Calculated properties

LDA run on TiCoPtZn in I-4m2 finished: density of states within about 0.4 eV of the Fermi level = 0.697 states/eV per atom, largest spin moment on one atom = 0.881 μB
OFR2 run on Nb5CoRu5Pt in Imm2, orthorhombic finished: density of states within about 0.4 eV of the Fermi level = 0.908 states/eV per atom
r2SCAN run on La2Pd3PtAgGa3 in Cm, monoclinic, -2% biaxial strain in the (001) plane (remark: doubtful: it relaxed to a cell whose proportions differ from the given one's by over 8%) finished: density of states within about 0.4 eV of the Fermi level = 0.549 states/eV per atom, energy relative to the unstrained cell = 3.144 meV/atom, mean in-plane stress, positive in tension = -0.582 GPa
GFN1-xTB (tight binding) run on NbPt3S8 in C2/m, monoclinic finished: density of states within about 0.4 eV of the Fermi level = 0.431 states/eV per atom